Computed values

[DFT (PBEsol)] Y2BiTe [R-3m], (11-20) face, 8.7 Å film: density of states within about 0.2 eV of the Fermi energy = 0.598 states/eV per atom
[DFT-LDA] IrNiCuAl, (110)-cut slab, about 8 Å thick: density of states within about 0.2 eV of the Fermi energy = 0.708 states/eV per atom
[HSE06 hybrid DFT] Zr2Si (dizirconium silicide) [I4/mmm], (100) face, 5.8 Å film: density of states within about 0.2 eV of the Fermi energy = 0.742 states/eV per atom
[vdW-DF2] V7Ru [I4/mmm], (100) surface, 8.4 Å film: density of states within about 0.2 eV of the Fermi energy = 1.162 states/eV per atom
[DFT (PBEsol)] Rb4PtAs2 [R-3m]: density of states within about 0.2 eV of the Fermi energy = 0.907 states/eV per atom, shear modulus (VRH average) = 7.15 GPa, Hill-averaged Young's modulus = 18.58 GPa, elastic constant C11 = 26.60 GPa, elastic constant C12 = 12.49 GPa, elastic constant C13 = 7.17 GPa
[HISS] Nb3WMo2 [Cm], (010) surface, 9.6 Å film: density of states within about 0.2 eV of the Fermi energy = 0.732 states/eV per atom
[vdW-DF3-opt1] LaCoAl [Pbcm], (100) face, 16.7 Å film: density of states within about 0.2 eV of the Fermi energy = 0.796 states/eV per atom
[BLYP] L21 ScPt2In: density of states within about 0.2 eV of the Fermi energy = 0.456 states/eV per atom, ⟨vF⟩ = 7.516 10⁵ m/s
[r2SCAN meta-GGA] Zr3FeCu [C2/m], (100) surface, 7.8 Å film: density of states within about 0.2 eV of the Fermi energy = 1.000 states/eV per atom
[r2SCAN meta-GGA] V5Cr3 [P4/mmm], (110) face, 10.2 Å film: density of states within about 0.2 eV of the Fermi energy = 1.001 states/eV per atom
[DFT (PBEsol)] La2RhSn4 [Amm2], (110) face, 8.1 Å film: density of states within about 0.2 eV of the Fermi energy = 0.704 states/eV per atom
[HSE06 hybrid DFT] Mg3La3PdAu2 [P-62m], (10-10) face, 20.1 Å film: density of states within about 0.2 eV of the Fermi energy = 0.716 states/eV per atom
[r2SCAN meta-GGA] MgRu2Ge2 [I4/mmm]: density of states within about 0.2 eV of the Fermi energy = 0.220 states/eV per atom
[HSE12] Sc6Sn2N [Fm-3m]: density of states within about 0.2 eV of the Fermi energy = 0.768 states/eV per atom
[HSE06 hybrid DFT] SrLa2 [P-3m1], (10-10) surface, 6.6 Å film: density of states within about 0.2 eV of the Fermi energy = 1.008 states/eV per atom
[DFT (PBEsol)] YSc2Ni3, (110) film, about 9 Å thick, with Ti for the outermost Sc: density of states within about 0.2 eV of the Fermi energy = 0.889 states/eV per atom
[DFT (PBEsol)] AlB2 [P6/mmm]: density of states within about 0.2 eV of the Fermi energy = 0.124 states/eV per atom
[HISS] Mo2GaC, (10-10)-cut slab, about 8 Å thick, with Al for the outermost Ga: density of states within about 0.2 eV of the Fermi energy = 0.500 states/eV per atom
[DFT (PBEsol)] Co4Zn [I4/m]: density of states within about 0.2 eV of the Fermi energy = 1.131 states/eV per atom, spin polarisation of the electronic states near the Fermi level = -66.11 %, shear modulus (VRH average) = 86.57 GPa, Hill-averaged Young's modulus = 228.3 GPa, elastic constant C11 = 306.3 GPa, elastic constant C12 = 145.8 GPa
[DFT (PBEsol)] Zr2Ta3Si4 [P21/c], (010) face, 3.4 Å film: density of states within about 0.2 eV of the Fermi energy = 0.784 states/eV per atom
[HSE06 hybrid DFT] Pd5Cu2Sb [I4/mmm], (100) face, 6.1 Å film: density of states within about 0.2 eV of the Fermi energy = 0.237 states/eV per atom
[r²SCAN+SOC] Pd2Au3Sn2 [C2/m], (100) face, 13.8 Å film: density of states within about 0.2 eV of the Fermi energy = 0.255 states/eV per atom
[r2SCAN meta-GGA] ZrTiC [C2/m], (110) face, 12.2 Å film: density of states within about 0.2 eV of the Fermi energy = 0.765 states/eV per atom
[HSE06 hybrid DFT] AuCrTe2 [R-3m], (11-20) face, 3.9 Å film: density of states within about 0.2 eV of the Fermi energy = 0.195 states/eV per atom, spin polarisation of the electronic states near the Fermi level = 100 %, maximum local spin moment = 3.594 μ_B